Calculated properties

At the BEEF-vdW on rev-vdW-DF2 geometries level, an ordered monolayer of the carboxylic acid C7H5F9O2 (R-COOH → RCOO* + ½ H2, R = 1H,1H,2H,2H-perfluorohexyl) on unmodified tantalum (110) (Γ = 2.61 molecules nm⁻², 1/cell) (remark: not checked against measurements; a carboxylate has bent over, and binds through its carbon too) shows a reaction energy per molecule relative to the uncoated surface and gas-phase molecules (negative = favorable) of -3.33 eV.
At the optB88-vdW on rev-vdW-DF2 geometries level, an ordered monolayer of the alcohol C10H5F17O (R-OH → RO* + H*, R = 1H,1H,2H,2H-perfluorodecyl, H* on a surface anion) on bare rutile TiO2(110) (2.61 molecules per nm², 1 per cell) (remark: not checked against measurements; sensitive to the slab's thickness) shows a reaction energy per molecule relative to the uncoated surface and gas-phase molecules (negative = favorable) of -2.33 eV.
According to optB88-vdW on rev-vdW-DF2 geometries, an ordered monolayer of the carboxylic acid C13H26O2 (R-COOH → RCOO* + H*, R = dodecyl, H* on a surface anion) on bare tetragonal SrTiO3(001), SrO-ended (Γ = 3.3 molecules nm⁻², 1/cell) (remark: not checked against measurements) has a reaction energy per molecule relative to the uncoated surface and gas-phase molecules (negative = favorable) of -3.73 eV.
At the r2SCAN+rVV10 on rev-vdW-DF2 geometries level, an ordered monolayer of the alcohol C8H18O (R-OH → RO* + ½ H2, R = octyl) on unmodified iridium (111) (Γ = 3.93 molecules nm⁻², 1/cell) (remark: not checked against measurements; a thicker slab probably binds a little more strongly) shows a reaction energy per molecule relative to the uncoated surface and gas-phase molecules (negative = favorable) of -0.71 eV.